Calculated properties

CaLa5In3 (P-62m), (10-11) surface, ending in In over La | DFT-r2SCAN | work function Φ: 3.09 eV